Calculated properties

PBEsol predicts that YNiIn2 [I4mm, #107] has an E_f of -0.50 eV/atom.

r2SCAN gives GaTaN2 [R3m] a B0 of 255 GPa.

r2SCAN gives Zr6C5O [C2/m, #12] an average volume per atom of 12.9 Å3/atom.

r2SCAN+rVV10 predicts that La9C56 [C2/m, #12] has an average volume per atom of 11.1 Å3/atom.

r2SCAN predicts that Ti10ON10 [P4/mmm, #123] has a calculated density of 4.74 g/cm3, an E_coh of 6.58 eV/atom and a total DOS at the Fermi energy of 0.289 per eV per atom.

r2SCAN gives the neutral O vacancy (V_O) in Tl8Ru8O27 [P-4m2, #115] a change in total supercell magnetisation on introducing a vacancy of 0.00 μ_B.

r2SCAN gives a (1 3 1) slab of La6AgBi5 [C2/m, #12] a vacuum work function of 3.32 eV.

r2SCANh predicts that CdAl31As31Po [R3m, #160] has a net spin moment of 0.00 μB per atom.